Simulation summary

According to LDA, a neutral Nb interstitial (Nb<sub>i</sub>) in Y<sub>2</sub>TaNbO<sub>8</sub> (C2) (supercell size: 24 atoms) has a total magnetization of the cell of 0.994 Bohr magnetons and a largest on-site spin moment of 0.200 Bohr magnetons.
At the mBJ level, an In substitutional on Sn (In<sub>Sn</sub>) in tetragonal SnF<sub>2</sub> (In doping level: 12.5%) shows a total magnetization of the cell of 1 Bohr magnetons and a largest on-site spin moment of 0.575 Bohr magnetons.
According to HSEsol, a Sb substitutional on S (Sb<sub>S</sub>) (site 1 of 2) in a sheet of ordered GeS<sub>0.5</sub>Se<sub>0.5</sub> (Sb doping level: 25%) (remark: doubtful) has a total magnetization of the cell of 0.500 Bohr magnetons and a largest on-site spin moment of 0.071 Bohr magnetons.
At the r2SCAN+rVV10 level, a neutral Sb monovacancy (V<sub>Sb</sub>) (site 4 of 6) in Ga<sub>5</sub>AlSb<sub>6</sub> (P3m1) (supercell size: 36 atoms) (remark: doubtful: the moment doesn't fit the electron count, so bands are partly filled on this k-mesh) shows a total magnetization of the cell of 0.556 Bohr magnetons and a largest on-site spin moment of 0.045 Bohr magnetons.
According to PBEsol, an In substitutional on Si (In<sub>Si</sub>) in KAlSiO<sub>4</sub> (P31c) (1 of 6 replaced) has a total magnetization of the cell of 1 Bohr magnetons and a largest on-site spin moment of 0.127 Bohr magnetons.
According to PBEsol, La substituting for Zr in BaSrHfZrO6 (P4/mmm) (1 in 4) (remark: doubtful: the moment doesn't fit the electron count, so bands are partly filled on this k-mesh) has a total magnetization of the cell of 0.556 Bohr magnetons and a largest on-site spin moment of 0.081 Bohr magnetons.
At the mBJ level, a Ga substitutional on Zn (Ga<sub>Zn</sub>) (next to 3 Se and 1 Te) in Zn<sub>2</sub>HgSeTe<sub>2</sub> (P3m1) (1 of 8 replaced) (remark: doubtful: the moment doesn't fit the electron count, so bands are partly filled on this k-mesh) shows a total magnetization of the cell of 0.556 Bohr magnetons and a largest on-site spin moment of 0.168 Bohr magnetons.
At the PBE+D3(BJ) level, a neutral Mn vacancy in MnBi2Te4 (R-3m) (28-atom cell) (remark: doubtful: the moment doesn't fit the electron count, so bands are partly filled on this k-mesh) shows a total magnetization of the cell of 13.22 Bohr magnetons and a largest on-site spin moment of 3.967 Bohr magnetons.
According to mBJ, a N substitutional on O (N<sub>O</sub>) in MgMn<sub>2</sub>O<sub>4</sub> (I4<sub>1</sub>/a) (N doping level: 12.5%) (remark: not the ground state) has a total magnetization of the cell of 13 Bohr magnetons.
At the PBEsol level, a Ti substitutional on In (Ti<sub>In</sub>) (site 1 of 3) in ordered In<sub>0.375</sub>Al<sub>0.625</sub>N (Pm) (1 of 6 replaced) (remark: doubtful) shows a total magnetization of the cell of 0.493 Bohr magnetons and a largest on-site spin moment of 0.258 Bohr magnetons.
According to LDA, a neutral Ba monovacancy (V<sub>Ba</sub>) (10-fold site) in Ba<sub>3</sub>TiO<sub>5</sub> (I4/mcm) (supercell size: 36 atoms) has a total magnetization of the cell of 2 Bohr magnetons and a largest on-site spin moment of 0.438 Bohr magnetons.
At the r²SCAN level, Sn substituting for Ta in Ta2O5 (C2/m) (25% Sn) shows a total magnetization of the cell of 1 Bohr magnetons and a largest on-site spin moment of 0.464 Bohr magnetons.
At the PBEsol level, a neutral Pt vacancy in A15 Cr3Pt (Pm-3n) (32-atom cell) (remark: doubtful) shows a total magnetization of the cell of 2.548 Bohr magnetons.
At the PBEsol level, a neutral Cl vacancy in K2BrCl (P4/mmm) (32-atom cell) shows a total magnetization of the cell of 1 Bohr magnetons and a largest on-site spin moment of 0.015 Bohr magnetons.
According to PBEsol, a neutral O monovacancy (V<sub>O</sub>) (next to 2 Ti) in Ba<sub>2</sub>TiO<sub>4</sub> (I4/mmm) (supercell size: 35 atoms) (remark: doubtful: the moment doesn't fit the electron count, so bands are partly filled on this k-mesh) has a total magnetization of the cell of 1.111 Bohr magnetons and a largest on-site spin moment of 0.124 Bohr magnetons.
At the rev-vdW-DF2 level, Al substituting for Zn (site 3 of 3) in Zn3In2S6 (P3m1) (1 in 9) (remark: doubtful) shows a total magnetization of the cell of 0.151 Bohr magnetons and a largest on-site spin moment of 0.011 Bohr magnetons.